Simulation summary

the reaction Ir(C2H4)2(acac)* → Ir(CH3C(O)CC(CH3)O)(C2H4)2* + H* on Ir(111) precovered with 15.5 Zn per nm², 1.61 nm² cell, acac: acetylacetonate; rev-vdW-DF2 (remark: the barrier may be far too high, as the path may not begin at the reactant's lowest pose); length of the breaking C-H bond in the transition state: 1.77 Å; magnitude of the TS imaginary frequency with the slab atoms held fixed: 763 cm^-1; Bader charge on the adsorbate in the transition state (net): -1.30 e; zero-point energy correction to the forward activation energy: -0.26 eV